{"formula": "ordered MnSi₀.₅Ge₁.₅", "sg": "Amm2, No. 38", "xc": "LDA", "remark": "not the ground state", "energy of mixing ΔE_mix (reference states: MnSi₂ and MnGe₂, both in space group I4/mmm) [meV atom⁻¹]": 27.78}
{"formula": "ordered MnSi₁.₅Ge₀.₅", "sg": "Amm2, No. 38", "xc": "LDA", "energy of mixing ΔE_mix (reference states: MnSi₂ and MnGe₂, both in space group I4/mmm) [meV atom⁻¹]": 28.02}